First-principles data

LaRh$_2$Si$_2$ [I4/mmm, #139]; r2SCAN; average QTAIM charge of La 1.56 e; average QTAIM charge of Rh -0.96 e; average QTAIM charge of Si 0.18 e
thallium(III) selenide (Tl$_2$Se$_3$) [C2/c, #15]; r2SCAN+rVV10; average QTAIM charge of Tl 0.52 e; average QTAIM charge of Se -0.35 e
Sc$_3$RuIn$_3$Si$_2$ [P-62m, #189]; r2SCAN; average QTAIM charge of Sc 1.54 e; average QTAIM charge of Ru -1.43 e; average QTAIM charge of In -0.05 e; average QTAIM charge of Si -1.52 e
C$_{14}$H$_{15}$NO$_4$ [P-1, #2]; r2SCAN+rVV10; average QTAIM charge of C 0.32 e; average QTAIM charge of H 0.11 e; average QTAIM charge of O -1.21 e; average QTAIM charge of N -1.26 e
Li5PuO6 [C2/m]; r2SCAN+U; average QTAIM charge of Li 0.90 e; average QTAIM charge of Pu 2.68 e; average QTAIM charge of O -1.20 e
Ti$_7$Nb$_3$Ga$_3$Sb$_3$ [P-62m, #189]; r2SCAN; average QTAIM charge of Ti 1.01 e; average QTAIM charge of Nb 0.51 e; average QTAIM charge of Ga -1.27 e; average QTAIM charge of Sb -1.60 e
BaIn [Pmma]; r2SCAN; average QTAIM charge of Ba 1.08 e; average QTAIM charge of In -1.08 e
La$_2$Pd$_2$GeSb [P-6m2, #187]; r2SCAN; average QTAIM charge of La 1.63 e; average QTAIM charge of Pd -0.88 e; average QTAIM charge of Ge -0.84 e; average QTAIM charge of Sb -0.66 e